Task: estimate the PET-OMat-S (machine-learned potential) result for HfTiVN₃ (P3m1, trigonal) ((0001) biaxial strain, ε = +1.6%).
Answer: lowest optical phonon frequency at Γ (imaginary shown as negative) 117.7 cm^-1

Q: What does PBEsol give for La₂O₃ (Pnma, orthorhombic)?
A: The lowest optical phonon frequency at Γ (imaginary shown as negative) is 40.56 cm^-1, the orientationally averaged electronic relative permittivity εr,∞ is 5.186 and the static refractive index n(0) averaged over directions is 2.277.
In experiments on La2O3 (P-3m1), the electronic permittivity is 4 (refractive index squared). In experiments on La2O3 (phase not stated), the refractive index is 1.88 (at 525 nm, approximate, for 500-550 nm).

Task: estimate the r2SCAN+D3(BJ) result for Zr3S2Se4 (P3m1) (on the lattice of Ti3S2Se4).
Answer: lowest optical phonon frequency at Γ (imaginary shown as negative) 33.83 cm^-1

Task: estimate the PBEsol result for YMn₂Ga₂C (P4/mmm, tetragonal).
Answer: lowest optical phonon frequency at Γ (imaginary shown as negative) 139.1 cm^-1